Calculated properties

Task: estimate the non-SCC DFTB (tight binding) result for α-quartz SiO2 [#154] (+2% uniaxial strain parallel to [11-20]).
Answer: energy relative to the unstrained cell 0.976 meV/atom and uniaxial stress, positive in tension 1.298 GPa

Task: estimate the GGA-PBE result for rhombohedral BaTiO3 (-1.6% uniaxial strain parallel to [0001]).
Answer: energy relative to the unstrained cell 2.326 meV/atom and uniaxial stress, positive in tension -3.347 GPa

Task: estimate the PET-OMat-S (machine-learned potential) result for K2Mg3Ga3 [#160] (+2.25% [11-20]/[1-100] shear strain).
Answer: energy relative to the unstrained cell 0.211 meV/atom and shear stress 0.121 GPa

Q: What does CHGNet 0.3.0 (machine-learned potential) give for Co6HfZr2Si6 [#12] (+1.6% equibiaxial strain in (001))?
A: The energy relative to the unstrained cell is 3.537 meV/atom and the mean in-plane stress, positive in tension is 2.574 GPa.

Task: estimate the PET-OMat-S+D3(BJ) (machine-learned potential) result for GaAlN2 [Pm] (+0.75% biaxial strain in the (100) plane).
Answer: energy relative to the unstrained cell 1.629 meV/atom and mean in-plane stress, positive in tension 3.935 GPa

Q: What does GGA-PBE give for HgZnSSe [#156] ((0001) biaxial strain, ε_∥ = -4.5%, ε_⊥ = 0)?
A: The energy relative to the unstrained cell is 40.20 meV/atom and the mean in-plane stress, positive in tension is -6.108 GPa.

Task: estimate the MACE-MPA-0 (machine-learned potential) result for SrAl2HfO6 [#44] (-1.6% equibiaxial strain in (001)).
Answer: energy relative to the unstrained cell 5.508 meV/atom and mean in-plane stress, positive in tension -5.364 GPa

Q: What does GFN1-xTB (tight binding) give for zincblende AlP [#216] ((111) biaxial strain, ε_∥ = +1.6%, ε_⊥ = 0)?
A: The energy relative to the unstrained cell is 5.378 meV/atom and the mean in-plane stress, positive in tension is 2.448 GPa.

Task: estimate the MACE-MPA-0 (machine-learned potential) result for BaCaSn2O6 [#123] (-1.6% equibiaxial strain in (001)).
Answer: energy relative to the unstrained cell 7.220 meV/atom and mean in-plane stress, positive in tension -5.342 GPa

Q: What does MACE-MPA-0 (machine-learned potential) give for RuCo11 [#25] (-3% equibiaxial strain in (001))?
A: The energy relative to the unstrained cell is 27.09 meV/atom and the mean in-plane stress, positive in tension is -13.90 GPa.

Task: estimate the MACE-MPA-0 (machine-learned potential) result for Fe3GeS4O [#187] (+2.4% equibiaxial strain in (0001)).
Answer: energy relative to the unstrained cell 7.584 meV/atom and mean in-plane stress, positive in tension 2.563 GPa

Task: estimate the SevenNet-0 (machine-learned potential) result for Li2IrOsO6 [#148] (-2% equibiaxial strain in (0001)).
Answer: energy relative to the unstrained cell 3.979 meV/atom and mean in-plane stress, positive in tension -3.109 GPa

Task: estimate the GFN1-xTB (tight binding) result for Bi3SbTe6 [#160] (-1.6% equibiaxial strain in (0001)).
Answer: energy relative to the unstrained cell 2.866 meV/atom and mean in-plane stress, positive in tension -0.952 GPa

Task: estimate the GGA-PBEsol result for InGa2P2As [#44] (-2.4% uniaxial strain parallel to [100]).
Answer: energy relative to the unstrained cell 4.773 meV/atom and uniaxial stress, positive in tension -2.779 GPa

Task: estimate the PW91 result for ordered Sc0.5In0.5N [#123] (-2% uniaxial strain parallel to [110]).
Answer: energy relative to the unstrained cell 4.022 meV/atom and uniaxial stress, positive in tension -5.259 GPa

Task: estimate the GGA-PBEsol result for CdZnS2 [P3m1] (-1% biaxial strain in the (11-20) plane).
Answer: energy relative to the unstrained cell 1.655 meV/atom and mean in-plane stress, positive in tension -1.052 GPa

Q: What does MACE-MPA-0 (machine-learned potential) give for orthorhombic ZnSiN2 [Pna21] (+2.4% biaxial strain in the (010) plane)?
A: The energy relative to the unstrained cell is 13.84 meV/atom and the mean in-plane stress, positive in tension is 8.565 GPa.

Task: estimate the PET-OMat-S (machine-learned potential) result for Co3NiSi8 [#139] (-1% equibiaxial strain in (001)).
Answer: energy relative to the unstrained cell 1.596 meV/atom and mean in-plane stress, positive in tension -1.994 GPa

Task: estimate the GGA-PBEsol result for ordered ZnSe0.5Te0.5 [#156] (+1% equibiaxial strain in (0001)).
Answer: energy relative to the unstrained cell 1.427 meV/atom and mean in-plane stress, positive in tension 1.118 GPa

Task: estimate the MACE-MPA-0 (machine-learned potential) result for TiO2 [Fd-3m] (+2.4% biaxial strain in the (001) plane).
Answer: energy relative to the unstrained cell 4.347 meV/atom and mean in-plane stress, positive in tension 1.206 GPa

Task: estimate the PET-OMat-S (machine-learned potential) result for TiRuO4 [#65] (+3% equibiaxial strain in (100)).
Answer: energy relative to the unstrained cell 32.10 meV/atom and mean in-plane stress, positive in tension 14.76 GPa

Task: estimate the PBE+D3(BJ) result for NiO2 [#166] (+2.4% equibiaxial strain in (0001)).
Answer: energy relative to the unstrained cell 13.04 meV/atom and mean in-plane stress, positive in tension 8.000 GPa

Q: What does PET-OMat-S (machine-learned potential) give for YAlO3 [Pnma] (-1% uniaxial strain along [001])?
A: The energy relative to the unstrained cell is 0.889 meV/atom and the uniaxial stress, positive in tension is -2.737 GPa.

Task: estimate the GGA-PBEsol result for ordered CdS0.75Te0.25 [#156] (-3.6% equibiaxial strain in (0001)).
Answer: energy relative to the unstrained cell 20.89 meV/atom and mean in-plane stress, positive in tension -3.358 GPa

Task: estimate the rigid-ion Morse (force field) result for SnSi3O8 [Cmmm] (-2.4% uniaxial strain along [001], other dimensions held).
Answer: energy relative to the unstrained cell 9.496 meV/atom and uniaxial stress, positive in tension -14.29 GPa

Q: What does GGA-PBEsol give for InGa2ScN4 [#111] (+1% uniaxial strain parallel to [100])?
A: The energy relative to the unstrained cell is 0.382 meV/atom and the uniaxial stress, positive in tension is 1.002 GPa.

Q: What does GGA-PBE give for Ta3TiC4 [#47] (+3% uniaxial strain parallel to [010])?
A: The energy relative to the unstrained cell is 18.53 meV/atom and the uniaxial stress, positive in tension is 17.40 GPa.

Task: estimate the PET-OMat-S (machine-learned potential) result for ordered W0.5Mo0.5O3 [#25] (-1% equibiaxial strain in (010)).
Answer: energy relative to the unstrained cell 3.698 meV/atom and mean in-plane stress, positive in tension -4.256 GPa

Task: estimate the MACE-MPA-0 (machine-learned potential) result for ZrNiSi2 [#31] ((001) biaxial strain, ε_∥ = +1.6%, ε_⊥ = 0).
Answer: energy relative to the unstrained cell 8.253 meV/atom and mean in-plane stress, positive in tension 5.517 GPa

Task: estimate the MACE-MPA-0 (machine-learned potential) result for stannite Cu2ZnGeSe4 [#121] ((001) biaxial strain, ε_∥ = +3%, ε_⊥ = 0).
Answer: energy relative to the unstrained cell 14.97 meV/atom and mean in-plane stress, positive in tension 3.298 GPa

Task: estimate the GGA-PBEsol result for In3GaO6 [R3] (-1.6% biaxial strain in the (10-10) plane).
Answer: energy relative to the unstrained cell 5.287 meV/atom and mean in-plane stress, positive in tension -4.193 GPa

Q: What does PET-OMat-S (machine-learned potential) give for Ru3RhCo2Al6 [#8] (-1.2% equibiaxial strain in (001))?
A: The energy relative to the unstrained cell is 4.651 meV/atom and the mean in-plane stress, positive in tension is -4.926 GPa.